DFT results

Formula  Symmetry  Case  Functional  Remark  Result
F⁻-mediated hydrolysis of the Si–O linkage in the SiO₂ model compound Si(OH)₂F-OSi(OH)₃ under aqueous conditions  -  3 additional explicit H₂O, etchant at 1 mol L⁻¹, associative reaction path  ωB97M-V/SMD//B3LYP-D4  this method missed its lab check; the change with temperature is unreliable  ΔG‡ at 80 °C (maximum rise in G from the reactants or any prior minimum) 57.3 kJ/mol; log10 of the per-bond transition state theory rate in s⁻¹ at 80 °C in 1 M etchant 4.4
amorphous Si₃N₄ with surface densities of 4.3 NH₂ and 4.3 NH per nm²  -  reaction N-H* + B2H6 → N-B2H5* + H2, lateral cell area 1.16 nm², under 10 Pa of gas  transition-state theory on HSE06-D3(BJ)//r2SCAN+rVV10  r2SCAN+rVV10 missed its lab check on sticking probabilities; a higher saddle may lie on the way; its edge-sharing tetrahedra may be unusually reactive; one patch of a glass that a learned potential made; other bonds change too; the saddle may be that of another motion; the slab has a lower form; with estimated vibrations  common logarithm of the net per-site reaction rate in s⁻¹ at 150 °C, competition from other reactions ignored -17.8; common logarithm of the net per-site reaction rate in s⁻¹ at 250 °C, competition from other reactions ignored -14.2; common logarithm of the net per-site reaction rate in s⁻¹ at 350 °C, competition from other reactions ignored -11.7; common logarithm of the net per-site reaction rate in s⁻¹ at 450 °C, competition from other reactions ignored -9.9
S_Sn in free-standing puckered monolayer SnS  -  -  rev-vdW-DF2  the same atoms are lower as another defect; one charge is never the lowest in HSE06 (negative U); an unsure charge correction; such values missed their lab check  (-1/-2) level relative to the valence band maximum 0.70 eV; (-1/-2) level's depth below the conduction band minimum 0.81 eV; vacuum-aligned ε(-1/-2) -4.09 eV
(101)-oriented α-cristobalite SiO₂ with a single-silanol surface concentration of 4.9 × 10¹⁴ cm⁻²  -  O atom (in C4H13HfN2O; bonded to H and Hf; accepting an H bond from O) of the adsorbed product of the step O-Hf(C5H5)(NMe2)2* + H2O → O-Hf(NMe2)2(OH)* + CpH (earlier: HfCp(NMe2)3 binds at O-H and loses NMe2 as HNMe2), 0.61 nm⁻² coverage  HSE06 ΔSCF on r2SCAN+rVV10 geometries  not checked against measurements; the product may have lower forms  O 1s core-level shift with respect to O bound to 2 H atoms in gaseous H₂O -2.43 eV
gas-phase dissociation Mo(EtCp)2H → Mo(EtCp)2 + H  -  -  r2SCAN-D4//ωB97X-D3(BJ)  not checked against measurements  bond dissociation energy D_0 2.67 eV
surface reaction Rh(C₂H₅)(CO)₂_ads → Rh(CO)₂_ads + C₂H₅_ads at the Al/Rh-terminated (110) surface of RhAl  -  -  harmonic transition-state theory on rev-vdW-DF2  this method missed its lab check on barriers  log10 of the forward rate coefficient in s⁻¹ at 200 °C 6.6; log10 of the forward rate coefficient in s⁻¹ at 300 °C 7.8; log10 of the forward rate coefficient in s⁻¹ at 400 °C 8.6; log10 of the reverse rate constant in s⁻¹ at 300 °C, per site at unit coverages 5.0
Na on Cu's site in amorphous Cu50Ta50  -  mean over sites  DFT (r2SCAN)  this method missed its lab check; a learned potential made the glass; only 1 site gave a value; sites were chosen for an easy hop of the host's atom  ΔQ relative to Cu self-diffusion (ΔEm − Eb, vacancy mechanism, Eb > 0 for attraction) -0.58 eV
pair of neutral B and Fe atoms in vacuum  -  sign convention: + for a positive Fe end, state: lowest found  scalar-relativistic r2SCAN  -  dipole moment with the atoms 1.4 Å apart 1.62 D; dipole moment with the atoms 1.5 Å apart 1.93 D
bare Mo(110) surface  -  reaction [S]* + Mo(CO)6 → [S]Mo(CO)5* + CO at a full inhibitor layer of benzenethiol (bound by PhSH → C6H5* + S* + ½ H2; 2.0 per nm²), lateral cell area: 1.54 nm²  r2SCAN+rVV10  an unconfirmed saddle  atoms-in-molecules (AIM) charge of the reacting S atom at the transition state -0.86 e; atoms-in-molecules (AIM) charge of the reacting Mo atom at the transition state 1.39 e; atoms-in-molecules (AIM) charge of the reacting C atom at the transition state 0.04 e
InP (indium phosphide)  F-43m  under uniaxial tension along [111], all other stress components relaxed  DFT (r2SCAN)  -  ε_trans (⊥ load, ⊥ [1-10]) at ε_axial = +15% -2.0 %; ε_trans (⊥ load, ⊥ [1-10]) at ε_axial = +16.4% -2.0 %; ε_trans (⊥ load, ⊥ [1-10]) at ε_axial = +17.5% -2.0 %; ε_trans (⊥ load, ⊥ [1-10]) at ε_axial = +18.8% -1.9 %; ε_trans (⊥ load, ⊥ [1-10]) at ε_axial = +20% -1.8 %
gas-phase oxidative addition of H₂ to [Rh(acac)(cod)] to give [RhH₂(acac)(cod)]  -  acac: acetylacetonate, cod: 1,5-cyclooctadiene  ωB97M-V//ωB97X-D3(BJ)  this method missed its lab check on transition metals' reaction enthalpies; a species has a lower, rearranged form  298 K reaction enthalpy 50.2 kJ/mol; Gibbs free energy of reaction at 100 °C and 1 bar 91.4 kJ/mol; Gibbs free energy of reaction at 200 °C and 1 bar 103.1 kJ/mol; Gibbs free energy of reaction at 300 °C and 1 bar 114.9 kJ/mol; Gibbs free energy of reaction at 400 °C and 1 bar 126.9 kJ/mol
O vacancy with added 2 F near the interface of Si4O5N2 on Si(001)  -  within non-crystalline Si₄O₅N₂, 0.3 Å from interface no. 1  HISS  one site in one model; not checked against measurements  passivation energy gain relative to 2 free F atoms (positive = bound), for charge 0 both with and without the added atoms 10.13 eV; binding energy (positive if bound) relative to 2 free F atoms (Fermi level at the VBM of Si) 10.13 eV; binding energy (positive if bound) relative to 2 free F atoms (Fermi level at mid-gap of Si) 10.13 eV; binding energy (positive if bound) relative to 2 free F atoms (Fermi level at the CBM of Si) 10.13 eV
clean α-Al₂O₃(0001)  -  intact adsorbed HCOOH, 0.73 nm⁻² coverage  r2SCAN on r2SCAN+rVV10 geometries  at best metastable, as a reacted form is lower  ΔE_vac (adsorbate-covered minus adsorbate-free surface) -0.74 eV
thermal-mode ALD of Al₃Sc, step 1 ScBr₃, step 2 Al(CH₃)₃, step 3 H₂, on the Al₃Sc(111) growth surface with both Al and Sc in the terminating layer  -  doses: 10 Pa for 2 s then 100 Pa for 10 s then 100 Pa for 10 s, with 5 s purges  a mean-field microkinetic model on optB88-vdW//rev-vdW-DF2 (worse than guessing on published processes)  this model missed its lab check; saturation is unsure, as dense layers rebuild the surface; no growth of Al3Sc, with solid C favoured; that may be false, as this functional puts deposition too far uphill  net growth per cycle (GPC) of Al at 300 °C 0.00 atoms/nm²; net growth per cycle (GPC) of Sc at 300 °C 0.00 atoms/nm²
amorphous InGaZnO₄  -  Zn atom (with a share of the trapped electrons; neighbours O at 1.96, 2.03 and 2.05 Å; nearest metal In at 2.67 Å; 1.94 Å from the defect) at an O vacancy holding one H (charge -1; as H on metal; the missing O was bonded to 1 In, 1 Ga and 1 Zn; nearest metals In at 1.8 Å, Zn at 1.9 Å, Ga at 2.1 Å, In at 2.7 Å and In at 3.5 Å)  DFT (r2SCAN)  not checked against measurements; a learned potential made the glass; it may ionize in a larger cell; metals trap two of the electrons, and in HSE06 such forms are almost never as stable as charge +1; without the cell's charged background, about 0.2 eV higher per unit of positive charge; with the core hole its sign may differ  initial-state chemical shift of the Zn 1s binding energy from its mean in the defect-free film 0.51 eV; initial-state zinc 1s core-electron binding energy minus that of the same atom without the defect 0.67 eV
gas-phase reaction [BH2(NEt2)]2 → 2 BH2(NEt2)  -  -  a collision-limit estimate on CCSD(T)//PBE0-D3(BJ)  not checked against measurements  log10(k∞,max/s⁻¹) at 200 °C 11.7
amorphous 3:1:2 indium-gallium-zinc oxide  -  Ga atom (neighbours O at 1.83, 1.84, 1.88 and 1.96 Å; nearest metal Zn at 2.91 Å; 2.88 Å from the defect) at interstitial H (charge +1; as a hydroxyl; nearest metals In at 2.6 Å, In at 2.7 Å, Ga at 2.9 Å, In at 3.0 Å and Ga at 3.1 Å)  r2SCAN ΔSCF  not checked against measurements; a learned potential made the glass; without the cell's charged background, about 0.2 eV higher per unit of positive charge  Ga 2p BE shift vs. mean Ga BE of the defect-free film 0.11 eV
gas-phase ion-pair formation e⁻ + BCl2(SMe) → BCl(SMe)⁺ + Cl⁻ + e⁻  -  -  CCSD(T)//ωB97X-D3(BJ)  not checked against measurements  thermodynamic threshold energy at 0 K 8.39 eV
product complex of the gas-phase ligand exchange HfCl4 + Al(N(CH3)2)3 → Hf(N(CH3)2)Cl3 + Al(N(CH3)2)2Cl  -  S = 0  ωB97M-V//ωB97X-D3(BJ)  not checked against measurements  enthalpy at 298 K with respect to the infinitely separated reactants -199.3 kJ/mol
fragmentation of adsorbed Al(C₂H₅)Cl₂ into AlCl₂ and C₂H₅ adspecies on Al-terminated Al₃Ti(110)  -  -  harmonic transition-state theory on r2SCAN+rVV10//rev-vdW-DF2  the same calculation in rev-vdW-DF2 missed its lab check on barriers  log10 of the forward rate coefficient in s⁻¹ at 200 °C 8.4; log10 of the forward rate coefficient in s⁻¹ at 300 °C 9.1; log10 of the forward rate coefficient in s⁻¹ at 400 °C 9.6; log10 of the reverse rate constant in s⁻¹ at 300 °C, per site at unit coverages 11.7; log10 of the reactive sticking coefficient at 300 °C 0.0
amorphous In-Zn oxide (In:Zn = 5:1)  -  O atom (neighbours In at 2.05 Å (which has 5 O), In at 2.10 Å (6 O), In at 2.19 Å (6 O); H at 2.28 Å; 2.28 Å from the defect) at interstitial H (charge -1; as H on metal; nearest metals In at 1.9 Å, In at 2.0 Å, In at 2.2 Å, In at 3.2 Å and Zn at 3.3 Å)  DFT (r2SCAN)  such values missed their lab check; a learned potential made the glass; usually not the lowest form at this charge; the sign means little, as η is near 1  ¹⁷O quadrupole coupling C_Q (eQV_zz/h) 2.55 MHz; quadrupole asymmetry parameter η 0.94
gaseous ReCl4⁺  -  triplet, cation of: rhenium tetrachloride  PBE0-D3(BJ)//ωB97X-D3(BJ)  the singlet is spin-contaminated, so the true gap is probably about twice this  triplet-to-singlet electronic energy change 0.28 eV
loss of NH₂⁺ from gaseous RhCl₂(NH₂)⁺ to leave neutral RhCl₂  -  -  ωB97M-V//ωB97X-D3(BJ)  not checked against measurements; unsure, as CCSD(T) disagrees  dissociation energy at 0 K 3.79 eV
one Ar atom on free-standing monolayer 1H-MoS2 with one S vacancy in the upper face  -  in its physisorption well on the upper side  r2SCAN+rVV10  -  height above the sheet's mid-plane 4.04 Å; in-plane distance from the defect centre 0.03 Å; Bader net charge Q_Ar -0.01 e; minimum Ar(guest)–S(sheet) distance 3.90 Å; minimum Ar(guest)–Mo(sheet) distance 4.40 Å; largest sheet-atom displacement 0.00 Å